Calculated properties

crystal & symmetry & method & result \\
\hline
Mg2AgIn & Pmm2, #25 & DFT-r2SCAN & mean Bader charge (Mg) 1.51 e; mean Bader charge (Ag) -1.50 e; mean Bader charge (In) -1.51 e \\
Ca2PdO4 & Pbam, #55 & DFT-r2SCAN & distance to the next valence band 0.24 eV \\